Calculated properties

crystal & space group & system & theory & remark & result \\
\hline
second transition state in the aqueous cleavage of the Si-C bond of Si(OH)3-CH2NH2 (a cluster model of a low-k film, as made or after a plasma) by acid hydrolysis with H3O⁺ & - & 3 further explicit waters, etchant at 1 mol/L, associative path; at this point: Si-C breaks and 2 H transfers & ωB97M-V/SMD//B3LYP-D4 & - & Si-C Wiberg bond order (bond to the leaving group) 0.17; intrinsic atomic orbital charge on the central Si 1.90 e; intrinsic atomic orbital charge on the leaving C -0.68 e \\
BuOH adsorbed on hydroxylated anatase TiO2(001), with 4.7 terminal OH per nm² & - & associative (non-dissociative) adsorption at 0.78 nm⁻² & ωB97M-V//r2SCAN+rVV10 & not checked against measurements; the real surface's reconstruction is left out & adsorption energy (negative if bound) -1.06 eV \\
HfSiO4 & I41/amd & C on O's site & r2SCAN with HSE06 band edges & - & zero phonon line (electron capture at charge 0) 3.67 eV; relaxation energy (electron capture at charge 0) 1.09 eV; mean phonon energy (electron capture at charge 0) 71 meV; lower bound on the Huang Rhys factor (electron capture at charge 0) 15.4; classical barrier to nonradiative capture (electron capture at charge 0) 1.53 eV; emission width at 300 K (electron capture at charge 0) 0.70 eV \\
monocation [Pd(C₂H₄NO₂)(H₂O)₂]⁺ in water solution & - & square planar, singlet, ligand bound by 1 amine N and 1 carboxyl O; ligand, in any protonation state: glycinate & ωB97M-V/SMD//B3LYP-D4 with no outer waters & a structure keeps a stray imaginary mode & Wiberg bond order from Pd to the ligand's carboxyl O 0.42; Wiberg bond order from Pd to the ligand's amine N 0.48; lowest Wiberg bond order from Pd to water 0.25; highest Wiberg bond order from Pd to water 0.26 \\
wurtzite-type GaN with antimony substituted on 33.3% of the cation sites & - & stress-free, Ga₃₂Sb₁₆N₄₈ SQS supercell, one configuration, monodomain & DFT (PBEsol) & the same calculation in r2SCAN+rVV10 missed its lab check; functionals disagree widely & piezoelectric constant d33 -5.8 pm/V; piezoelectric constant d33,f of a clamped film (along c) -5.74 pm/V \\
rutile TiO2 with 1 Ga for Ti and 1 interstitial Li in 8 formula units & - & lowest arrangement found, stress-free, space group P-1 & HSE06 on r2SCAN+rVV10 geometries & not checked against measurements & computed band gap 3.69 eV \\
bare W(110) & - & ordered monolayer of the carboxylic acid C7H6O2 (R-COOH → RCOO* + ½ H2, R = phenyl), 4.04 molecules per nm², 2 per cell & rev-vdW-DF2 & this kind of calculation missed its lab check; such changes were mostly too negative & change in work function on coating -2.00 eV \\
Ti substituting for Cu at the (101)[010] symmetric tilt grain boundary in θ-CuAl2 & - & most stable site, one solute atom per 0.92 nm² & DFT (r2SCAN) & a lower structure of the clean boundary exists & shortest Ti-Al distance from the solute 2.54 Å; shortest Ti-Cu distance from the solute 2.98 Å; Hirshfeld magnetic moment of the Ti solute 0.00 μB; Voronoi volume of the Ti solute 16.0 Å³ \\
the gas-phase ion-pair formation e⁻ + AlMe2Br → AlMeBr⁺ + CH3⁻ + e⁻ & - & - & CCSD(T)//ωB97X-D3(BJ) & not checked against measurements & thermochemical threshold energy at 0 K 10.32 eV \\
reaction TaCpN(CO)* → TaCpN* + CO* on N-terminated ε-TaN(10-11) & - & - & harmonic transition-state theory on RPBE//rev-vdW-DF2 & - & log10 of the forward rate constant in s⁻¹ (200 °C) 6.7; log10 of the forward rate constant in s⁻¹ (300 °C) 7.8; log10 of the forward rate constant in s⁻¹ (400 °C) 8.6; log10 of the backward rate constant in s⁻¹ (300 °C, per site at unit coverages) 9.8 \\
free-standing 2H-WSe₂ ML with Mo at one W site and an H atom adsorbed beside it & - & - & r2SCAN+rVV10 & the same atoms are lower as another defect; not checked against measurements & formation energy when neutral (from bcc Mo, H2 gas and bcc W) 1.36 eV \\
substrate-free 1L 2H-MoTe₂ with one K adatom & - & - & hybrid DFT (HSE06) & such sites, shapes and spins missed their lab check & net spin moment (charge +1) 0.0 μB; distance from the K atom to its nearest neighbour, Te (charge +1) 3.56 Å; height of the K atom above the sheet's outer atomic plane (charge +1) 2.90 Å; Bader charge of the K atom (charge +1) 0.90 e; distance from the K atom to its nearest neighbour, Te (charge 0) 3.42 Å; height of the K atom above the sheet's outer atomic plane (charge 0) 2.73 Å \\
antipolar Pbca phase of HfO₂ with Ca substituted on 3.12% of the cation sites and 1.56% of the O sites vacant for charge compensation & - & ε_xx = ε_yy = -3% referred to the polar phase's (111) plane, this phase's own lowest-energy orientation, one SQS realization, Hf₃₁CaO₆₃ & HSE06 on r2SCAN+rVV10 geometries & not checked against measurements & energy relative to the polar Pca21 film -24.1 meV per formula unit \\
polar tetragonal (P4mm) BaTiO₃(001) slab between the (001) faces of two short-circuited rhodium electrodes & - & 16 cation layers, TiO₂-terminated bottom and BaO-terminated top, fcc Rh strained to match the film, abrupt interfaces, single domain, polarization up after spontaneous reversal from down & RPBE on r2SCAN+rVV10 geometries & the same calculation in HSE06 missed its lab check & electron barrier (interface that the polarization points away from) 0.39 eV; electron barrier (interface that the polarization points toward) 0.67 eV; hole barrier (interface that the polarization points away from) 1.53 eV; hole barrier (interface that the polarization points toward) 1.25 eV \\
clean (001) face of HfO₂ in the monoclinic phase & - & C atom (bonded to 2 O and C, and to O of the surface) of intact adsorbed acetic acid, adsorbed at a surface density of 0.95 × 10¹⁴ per cm² & HSE06 ΔSCF on r2SCAN+rVV10 geometries & its lab check passed, but had no case like this; the surface is metastable, as it has a lower form; at best metastable, as a reacted form is lower; a bond of the surface opens & core-level C 1s binding energy (from the vacuum level of the adsorbate-free surface, calibrated to one measured line) 295.35 eV \\
fluorinated (111)-oriented bixbyite In₂O₃ surface with 3.4 × 10¹⁴ bridging F atoms/cm² & - & etch step HBr(g) → Br (on 3 In) + H (on 1 O) (HBr splitting its H-Br bond, starting over In and O), in-plane cell area of 1.78 nm² & HSE06-D3(BJ)//r2SCAN+rVV10 & not checked against measurements & reaction energy (from the separated reactants to the product) -2.05 eV \\
β-Si3N4(0001) with 6.0 NH2 and 6.0 NH per nm² & - & etch step (*N)2(*NH)SiCl + HF(g) + H2O(g) → (*N)2(*NH)SiF + HCl(g) + H2O(g) (HF replacing Cl, with H2O as the proton's relay), 1.50 nm² cell & r2SCAN+rVV10 & - & change in the cell's outward dipole (after the step, with any gaseous product gone, from the surface before the step) 0.00 e Å \\
an isolated pair of neutral Cu and Ir atoms & - & lowest electronic state found, relative to the separate atoms & scalar-relativistic PBE0 & not checked against measurements; lacks spin-orbit coupling, which matters here & interaction energy (1.6 Å apart) 7.603 eV; interaction energy (1.8 Å apart) 1.241 eV; interaction energy (2 Å apart) -1.271 eV; interaction energy (2.2 Å apart) -2.076 eV \\
hydrogen interstitial (H_i) in a-In-Ga-Zn-O with In:Ga:Zn = 2:3:1 & - & q = +1, hydroxyl with O–Ga = 1.91 Å and O–In = 2.37 Å, next O at 2.01 Å from H & DFT (r2SCAN) & a learned potential made the glass; this method's wavenumbers just missed their lab check & harmonic O-H stretch wavenumber 3561 cm-1; O-H bond length 0.974 Å; Bader charge of H 0.58 e \\
reaction SiH4* + Br* → SiH3* + HBr* on Si-terminated C54-TiSi2(111) precovered with 8.8 Br per nm² & - & A = 1.36 nm² & optB88-vdW//rev-vdW-DF2 & not checked against measurements; the surface itself rearranges; the layer rearranges into a lower form than its reference; an adsorbed state may be short-lived; the layer has a lower arrangement that the search missed; the search may have missed a lower arrangement of the layer; may include a further rebuilding of the surface; the layer is metastable & reaction energy (each species adsorbed separately) 1.45 eV \\
bond scission of adsorbed CHNH that gives CH* and NH* on the Al-terminated (110) surface of Al₃Ti & - & - & RPBE//rev-vdW-DF2 & - & activation barrier from the adsorbed reactant 0.62 eV \\
zinc-blende InSb & - & Fᵢ center & r2SCAN+rVV10 with HSE06 band edges + a hydrogenic model with r2SCAN's band mass & an unsure finite-size correction; a lower state may be missing; spin-orbit coupling matters here, and is left out; this method missed its lab check & transition level above valence band (0/-1) 0.02 eV; transition level below conduction band (0/-1) 0.34 eV \\
wurtzite ZnO & P63mc & vacancy on O's site, charge +2, no free-carrier scattering, 1e20 defects/cm³, averaged over directions & PBEsol (partly with r2SCAN force constants) + T-matrix and Boltzmann transport & the same calculation in r2SCAN missed its lab check on dopants that give free carriers; the defect's scattering is probably a little low; a lower structure may have been missed; this charge state may not be the stable one & lattice thermal conductivity at 200 K 37.9 W/(m K); lattice thermal conductivity at 400 K 20.5 W/(m K); lattice thermal conductivity at 600 K 13.8 W/(m K) \\
clean Cu(111) & - & reaction Hacac → acac* + H* (by O-H scission; Hacac = acetylacetone (enol)), supercell area of 0.88 nm² & r2SCAN+rVV10 & not checked against measurements & reaction energy (from the separated reactants to the adsorbed products, with the surface annealed) -1.01 eV \\
pair of neutral Ne and Ca atoms in vacuum & - & lowest electronic state identified & scalar-relativistic r2SCAN & - & highest occupied orbital energy (1.5 Å apart) -3.42 eV; highest occupied orbital energy (1.6 Å apart) -3.43 eV; highest occupied orbital energy (1.8 Å apart) -3.45 eV; highest occupied orbital energy (2 Å apart) -3.48 eV; highest occupied orbital energy (2.2 Å apart) -3.52 eV; highest occupied orbital energy (2.4 Å apart) -3.56 eV \\
the second transition state in the aqueous cleavage of the Si-Si bond of SiH2(OH)-SiH3 (a cluster model of silicon) by HF & - & 3 further explicit waters, etchant at 1 mol/L, associative path; at this point: Si-Si breaks & ωB97M-V/SMD//B3LYP-D4 & - & Si-Si Wiberg bond order (bond to the leaving group) 0.10; intrinsic atomic orbital charge on the central Si 1.43 e; intrinsic atomic orbital charge on the leaving Si -0.28 e \\
amorphous InGaZnO4 of low density (5.24 g/cm³) & - & O atom (bonded to 1 Ga and 3 Zn; 3.41 Å from the defect) at an O vacancy (charge 0; the missing O was bonded to 2 Ga and 1 Zn; nearest metals Ga at 1.4 Å, Ga at 1.6 Å, Zn at 2.2 Å, Ga at 3.3 Å and In at 3.3 Å) & HSE06 on r2SCAN geometries & such values missed their lab check; a learned potential made the glass & quadrupole coupling C_Q of ¹⁷O 2.34 MHz \\
Sc₅Pd₄Si₆ & Immm, No. 71 & r²SCAN geometry, a < b < c setting & r2SCAN + Boltzmann transport with a constant mean free path & this method missed its lab check; the bands' parts of the mean Hall coefficient nearly cancel, so unequal scattering could change even its sign; so anisotropic that a polycrystal's value can lie far from the mean & apparent carrier density from the size of the mean Hall coefficient at 295 K 2.02 ×10²² cm⁻³; Hall mobility at 295 K per nm of mean free path 0.857 cm²/(V s) \\
an O vacancy near the interface of amorphous SiO2 on amorphous InGaZnO4 (model 2) & - & 4.4 Å into the amorphous SiO2 from interface 1, at a site bonded to 2 Si & hybrid DFT (HSE06) & one site in one model; a nearby site is lower; a lower state of another sort isn't counted; not converged with the cell's size; this method missed its lab check & effective correlation energy U (charge +1) -0.97 eV \\
hydrogenated amorphous silicon carbonitride (SiCN:H) with 39% H (modelled as Si36N22C28H54) & - & reaction Si-H + CH3OH → Si-OCH3 + H2 of one molecule with one Si-H bond, at one 1.49 Å bond picked as typical, with the attacked Si bonded to 2 H and 2 C, and the leaving H to 1 Si, with the molecule beside it, before it reacts & r2SCAN+rVV10 & the glass is a bond-switching model & distance from the attacked Si to the leaving H 1.50 Å; distance from the attacked Si to the molecule's O 3.55 Å; distance from the molecule's O to the transferred H 0.97 Å; distance from the leaving H to the transferred H 1.83 Å \\
WC & P6̄m2, No. 187 & freestanding 0.44-nm-thick (112̄0)-oriented thin film, 3-atomic-layer film with current flowing along [0001] at 300 K & DFT (r2SCAN) & not checked against measurements; magnetic here, unlike the bulk, perhaps spuriously; functionals differ widely on its moments; another spin state competes & ballistic conductance per width (Fermi level shifted by -0.2 eV) 6.00 G₀/nm; ballistic conductance per width (Fermi level shifted by -0.1 eV) 6.07 G₀/nm; ballistic conductance per width (Fermi level shifted by +0.1 eV) 6.12 G₀/nm; ballistic conductance per width (Fermi level shifted by +0.2 eV) 6.02 G₀/nm \\
SiClF3 adsorbed on Mo/Si-terminated tetragonal MoSi2(110) & - & - & RPBE//rev-vdW-DF2 & the same calculation in rev-vdW-DF2 missed its lab check & adsorption energy (negative if bound) 0.18 eV; formation energy (against HF(g), SiH4(g), HCl(g) and H2(g)) -3.98 eV \\